DFT results

When rutile stannic oxide in P42/mnm, no. 136 is calculated with DFT (PBEsol), the total energy with respect to the Fd-3m structure is -212.1 meV/atom.
When α-quartz silicon dioxide in P3221, no. 154 is calculated with rigid-ion Morse (force field), the total energy with respect to the Fd-3m structure is -74.01 meV/atom.
We ran DFT-LDA on hafnium disulphide in Pa-3, no. 205 (remark: doubtful: it includes the strain energy of another functional's geometry) and found that its total energy with respect to the Fd-3m structure is 231.3 meV/atom.